Within PET-OMat-S (machine-learned potential), ZrCu2Si2 (I4/mmm) is found to have an elastic constant C44 of 78.02 GPa, a Poisson's ratio (Hill average) of 0.287, a longitudinal speed of sound in a polycrystal of 6.119 km/s, a transverse speed of sound in a polycrystal of 3.344 km/s and an elastic Debye temperature of 455.6 K.

Within DFT-PBEsol, RuV<sub>3</sub> (No. 71) is found to have a volume of 13 Å³ per atom.

Within DFT-PBEsol, CuZr<sub>3</sub>Mg<sub>2</sub> (No. 123) (remark: doubtful: the cell is unstable against strain in DFT) is found to have an elastic constant C11 of 74.53 GPa, an elastic constant C12 of 93.94 GPa, an elastic constant C13 of 69.69 GPa, an elastic constant C33 of 97.26 GPa and an elastic constant C44 of 58.30 GPa.

Within DFT-r2SCAN, SnAgSeF (No. 129) is found to have a hole mass (harmonic mean over directions) of 0.536 m_e.

Within DFT-r2SCAN, InSbO<sub>3</sub> (No. 160) (under 1.5 GPa pressure) is found to have a static dielectric constant of 9.

Within PET-OMat-S (machine-learned potential), ZnAgPd<sub>2</sub> (No. 123) is found to have a bulk modulus of 126 GPa.

Within MS-B86bl, MnLiCsTe<sub>2</sub> (No. 119) (remark: not the ground state) is found to have a largest spin moment on one atom of 4.404 μB.

CuZr<sub>2</sub>Sc<sub>2</sub> (No. 139) was studied in DFT-r2SCAN (remark: doubtful), where its phonon-limited resistivity at 300 K equals 118 μΩ cm.

Within SevenNet-l3i5 (machine-learned potential), CuZnP<sub>2</sub>O<sub>7</sub> (No. 1) is found to have a lowest optical phonon at the zone centre (negative if imaginary) of 76.79 cm⁻¹.

Within PET-OMat-S (machine-learned potential), Zn<sub>3</sub>Hg<sub>4</sub>Se<sub>2</sub>Te<sub>5</sub> (No. 160) is found to have a volume of 32 Å³ per atom.

TlK<sub>2</sub>AsCl<sub>6</sub> (No. 146) was studied in DFT-HSE06, where its formation energy equals -1.3 eV per atom.

Within DD-RSH-CAM, InAgAt<sub>4</sub> (No. 82) is found to have a computed smallest direct gap of 2.787 eV.